HSE06 on r2SCAN geometries run on amorphous Ga₂O₃, Ga atom (bonded to 5 O; 2.87 Å from the defect) at interstitial H (charge -1; as H on metal; nearest metals Ga at 1.6 Å, Ga at 2.0 Å, Ga at 2.7 Å, Ga at 2.9 Å and Ga at 2.9 Å) (remark: such values missed their lab check; a learned potential made the glass; usually not the lowest form at this charge) finished: C_Q(⁷¹Ga) = 17.2 MHz
LAK on r2SCAN geometries run on amorphous 1:4:1 indium-gallium-zinc oxide, Ga atom (bonded to 4 O at 1.79 to 1.96 Å), quenched structure 7, no defects (remark: such values missed their lab check; a learned potential made the glass) finished: C_Q(⁷¹Ga) = 29.3 MHz
LAK on r2SCAN geometries run on amorphous ternary oxide containing gallium and zinc in a mole ratio of 5 to 1, Ga atom (bonded to 4 O at 1.82 to 1.91 Å), quenched structure 8, no defects (remark: such values missed their lab check; a learned potential made the glass) finished: C_Q(⁷¹Ga) = 20.9 MHz
LAK on r2SCAN geometries run on amorphous ternary oxide containing indium and gallium in a mole ratio of 1 to 2, Ga atom (bonded to 6 O; 3.73 Å from the defect) at an O vacancy holding one H (charge +1; as H on metal; the missing O was bonded to 2 In and 1 Ga; nearest metals Ga at 1.9 Å, In at 2.7 Å, Ga at 3.0 Å, Ga at 3.2 Å and In at 3.2 Å) (remark: such values missed their lab check; a learned potential made the glass) finished: C_Q(⁷¹Ga) = 15.5 MHz
HSE06 on r2SCAN geometries run on amorphous ternary oxide containing gallium and zinc in a mole ratio of 2 to 1, Ga atom (bonded to 4 O; 2.54 Å from the defect) at interstitial H (charge -1; as H on metal; nearest metals Ga at 1.6 Å, Ga at 2.5 Å, Zn at 2.6 Å, Ga at 2.9 Å and Ga at 3.1 Å) (remark: such values missed their lab check; a learned potential made the glass; usually not the lowest form at this charge) finished: C_Q(⁷¹Ga) = -15.6 MHz
DFT (r2SCAN) run on amorphous ternary oxide containing indium and gallium in a mole ratio of 1 to 5, Ga atom (bonded to 4 O; to 5 O without the defect; 2.16 Å from the defect) at an O vacancy (charge 0; the missing O was bonded to 3 Ga; nearest metals Ga at 1.9 Å, Ga at 2.2 Å, Ga at 2.4 Å, Ga at 2.6 Å and Ga at 3.9 Å) (remark: such values missed their lab check; a learned potential made the glass) finished: C_Q(⁷¹Ga) = -14.3 MHz, electric-field-gradient (EFG) asymmetry η = 0.76
DFT (r2SCAN) run on amorphous ternary oxide containing gallium and zinc in a mole ratio of 1 to 1, Ga atom (bonded to 4 O; 3.52 Å from the defect) at interstitial H (charge +1; as a hydroxyl; nearest metals Ga at 2.4 Å, Ga at 2.5 Å, Zn at 2.8 Å, Zn at 2.8 Å and Ga at 3.0 Å) (remark: such values missed their lab check; a learned potential made the glass) finished: C_Q(⁷¹Ga) = 14.4 MHz, electric-field-gradient (EFG) asymmetry η = 0.63